Simulation summary

* single F atom inserted into amorphous Ta4N5, mean over cells, at the highest saddle of the easiest endless path: r2SCAN (remark: a learned potential made the glass) distance from F to the nearest host atom 2.06 Å, coordination number of F 4.3